Computed values

compound	symmetry	method	remark	excess enthalpy over a mechanical mixture of Pm Sn2Ge2SSe3 and Pm Sn2Ge2STe3 [meV/atom]
Sn2Ge2STeSe2	Pm	hybrid DFT (HSE06)	doubtful: it includes the strain energy of another functional's geometry	-0.916